[DFT-r2SCAN] Ge3 Pb2 Si1 in P3m1: formation energy = 0.21 eV per atom
[DFT-PBE] ZrTiC2 in P4/mmm: Debye temperature from elastic constants = 773.5 K